initially bare a-Al2O3 after replacement of 0.9 O/nm² with F (2 F per O replaced), 1.11 nm² cell by r2SCAN+rVV10 (remark: a rebuilt layer, which a real surface needn't reach; one patch of a glass that a learned potential made; the slab may be too thin) -> ΔE_vac vs. the unmodified surface (referenced to the potential deep in the slab) -0.07 eV
anatase TiO2(101) with 0.9 HBr per nm² adsorbed on the clean surface, 1.16 nm² cell by RPBE//r2SCAN+rVV10 -> ΔE_vac vs. the unmodified surface (referenced to the potential deep in the slab) 0.35 eV
AlN(10-10), with one OH on each top Al and one H on each top N, after adsorbing 2.2 HCl per nm², 0.93 nm² cell by HSE06//r2SCAN+rVV10 (remark: a rebuilt layer, which a real surface needn't reach; the starting surface has a lower form) -> ΔE_vac vs. the unmodified surface (referenced to the potential deep in the slab) 1.57 eV
rearranged form of α-cristobalite SiO2(101) with NH2, after replacing 2.5 NH2 per nm² by Cl, 1.63 nm² cell by RPBE//r2SCAN+rVV10 (remark: the surface is metastable, as it has a lower form) -> ΔE_vac vs. the unmodified surface (referenced to the potential deep in the slab) 1.22 eV
NiO(100), starting from the clean surface, with 2.9 O per nm² each exchanged for 2 Cl, 1.38 nm² cell by rev-vdW-DF2//r2SCAN+rVV10 (remark: a rebuilt layer, which a real surface needn't reach) -> ΔE_vac vs. the unmodified surface (referenced to the potential deep in the slab) 1.38 eV
wurtzite ZnO(0001) hydroxylated with 5.6 bridging OH per nm², after substitution of 5.5 OH per nm² by Br, 1.08 nm² cell by RPBE//r2SCAN+rVV10 (remark: the polar slab has an unscreened field) -> ΔE_vac vs. the unmodified surface (referenced to the potential deep in the slab) 2.82 eV
a-HfO2 (6.7 OH/nm²) with 3.3 HCl/nm² adsorbed, 1.20 nm² cell by rev-vdW-DF2//r2SCAN+rVV10 (remark: a rebuilt layer, which a real surface needn't reach; one patch of a glass that a learned potential made) -> ΔE_vac vs. the unmodified surface (referenced to the potential deep in the slab) 0.83 eV
Cl-adsorbed Si(100) (θ = 1.7 Cl/nm², clean starting surface: p(2×2), buckled dimers), 1.18 nm² cell by HSE06//r2SCAN+rVV10 (remark: r2SCAN+rVV10 missed its lab check on level shifts) -> ΔE_vac vs. the unmodified surface (referenced to the potential deep in the slab) 0.28 eV
a rearranged form of amorphous Si3N4 with NH2 and NH, after adsorbing 3.4 HF per nm², 1.16 nm² cell by RPBE//r2SCAN+rVV10 (remark: a rebuilt layer, which a real surface needn't reach; one patch of a glass that a learned potential made) -> ΔE_vac vs. the unmodified surface (referenced to the potential deep in the slab) 0.24 eV
hydroxylated monoclinic ZrO2(-111), with 4.5 bridging OH per nm², after adsorbing 4.5 HCl per nm², 1.33 nm² cell by r2SCAN+rVV10 (remark: a rebuilt layer, which a real surface needn't reach) -> ΔE_vac vs. the unmodified surface (referenced to the potential deep in the slab) 1.62 eV
hydroxylated rutile SnO2(110), with 4.7 terminal OH and 4.7 bridging OH per nm², after adsorbing 0.8 HF per nm², 1.29 nm² cell by r2SCAN+rVV10 (remark: sensitive to the slab's thickness) -> ΔE_vac vs. the unmodified surface (referenced to the potential deep in the slab) 0.09 eV
hydroxylated β-Ga2O3(010), with 5.8 terminal OH and 5.8 bridging OH per nm², after replacing 2.9 OH per nm² by F, 1.37 nm² cell by r2SCAN+rVV10 -> ΔE_vac vs. the unmodified surface (referenced to the potential deep in the slab) 0.77 eV
previously bare (111) facet of bixbyite-phase In2O3 on which O atoms at an areal density of 6.8 nm⁻² have each been replaced with 2 F, 1.78 nm² cell by HSE06//r2SCAN+rVV10 (remark: a rebuilt layer, which a real surface needn't reach) -> ΔE_vac vs. the unmodified surface (referenced to the potential deep in the slab) 0.89 eV